[r2SCAN] monoclinic Al2ZnCu2Se5 (space group Cm) (remark: without LO-TO splitting): maximum zone-center phonon frequency (no LO-TO splitting) = 390 cm-1
[PBE0] trigonal CsGeSbI6 (space group P312), at 4 GPa (remark: without LO-TO splitting): maximum zone-center phonon frequency (no LO-TO splitting) = 181 cm-1
[r2SCAN] tetragonal AlTlLi2Se4 (space group I-4) (remark: without LO-TO splitting): maximum zone-center phonon frequency (no LO-TO splitting) = 362 cm-1
[r2SCAN] orthorhombic Na6K3As2P (space group Immm) (remark: without LO-TO splitting): maximum zone-center phonon frequency (no LO-TO splitting) = 208 cm-1
[PET-OMat-S (machine-learned potential)] Ba4CdTe5 (space group I4/mmm), on the lattice of Ba4SrTe5 (remark: without LO-TO splitting): maximum zone-center phonon frequency (no LO-TO splitting) = 138 cm-1
[PBEsol] CsBrF2 (space group Pnnm) (remark: without LO-TO splitting): maximum zone-center phonon frequency (no LO-TO splitting) = 450 cm-1
[PBEsol] orthorhombic Ge2N2O (space group Cmc2_1), +2% uniaxial strain along [010] (remark: without LO-TO splitting): maximum zone-center phonon frequency (no LO-TO splitting) = 880 cm-1
[PET-OMAD-S (machine-learned potential)] trigonal In2Ga2YLa (space group P-3m1) (remark: without LO-TO splitting): maximum zone-center phonon frequency (no LO-TO splitting) = 196 cm-1
[rVV10] Hf2ZrS4Se2 (space group P3m1) (remark: without LO-TO splitting): maximum zone-center phonon frequency (no LO-TO splitting) = 316 cm-1
[HSE06] tetragonal LiNiYSi2 (space group I-4m2) (remark: without LO-TO splitting): maximum zone-center phonon frequency (no LO-TO splitting) = 533 cm-1
[PET-OMat-S (machine-learned potential)] tetragonal AlZn2MgCa (space group I-4m2), -1.5% biaxial strain in the (001) plane (remark: without LO-TO splitting): maximum zone-center phonon frequency (no LO-TO splitting) = 280 cm-1
[PET-OMAD-S (machine-learned potential)] tetragonal Rh4TiZn3 (space group P4/mmm), on the lattice of Al3TiRh4 (remark: without LO-TO splitting): maximum zone-center phonon frequency (no LO-TO splitting) = 271 cm-1
[SevenNet-l3i5 (machine-learned potential)] Sc4InGaC2 (space group P-6m2) (remark: without LO-TO splitting): maximum zone-center phonon frequency (no LO-TO splitting) = 545 cm-1
[MACE-MPA-0 (machine-learned potential)] LaAuSi (space group I-4m2) (remark: without LO-TO splitting): maximum zone-center phonon frequency (no LO-TO splitting) = 350 cm-1
[r2SCAN] rhombohedral NaIH6 (space group R-3m) (remark: without LO-TO splitting): maximum zone-center phonon frequency (no LO-TO splitting) = 1609 cm-1
[PET-OMAD-S (machine-learned potential)] rhombohedral cadmium hafnate (space group R-3), +1.6% biaxial strain in the (10-10) plane (remark: without LO-TO splitting): maximum zone-center phonon frequency (no LO-TO splitting) = 628 cm-1
[PBEsol] Cd4ZnSTe4 (space group R3m) (remark: without LO-TO splitting): maximum zone-center phonon frequency (no LO-TO splitting) = 268 cm-1
[r2SCAN] orthorhombic AlGaBP3 (space group Imm2) (remark: without LO-TO splitting): maximum zone-center phonon frequency (no LO-TO splitting) = 652 cm-1
[Stillinger-Weber (force field)] rhombohedral Cd3Hg2S4Se (space group R3m), +1% biaxial strain in the (0001) plane (remark: without LO-TO splitting): maximum zone-center phonon frequency (no LO-TO splitting) = 370 cm-1
[PET-OMat-S (machine-learned potential)] tetragonal PbHg2GeP4 (space group I-4) (remark: without LO-TO splitting): maximum zone-center phonon frequency (no LO-TO splitting) = 327 cm-1
[PBEsol] rhombohedral Al2SrSb2 (space group R-3m) (remark: without LO-TO splitting): maximum zone-center phonon frequency (no LO-TO splitting) = 394 cm-1
[MACE-MPA-0 (machine-learned potential)] CaLaPdZn (space group Amm2) (remark: without LO-TO splitting): maximum zone-center phonon frequency (no LO-TO splitting) = 163 cm-1
[r2SCAN] tetragonal Sn2ZnHgP4 (space group I-4) (remark: without LO-TO splitting): maximum zone-center phonon frequency (no LO-TO splitting) = 352 cm-1
[PBEsol] antiperovskite Ca3SnO (space group Pm-3m), +0.75% biaxial strain in the (111) plane (remark: without LO-TO splitting): maximum zone-center phonon frequency (no LO-TO splitting) = 289 cm-1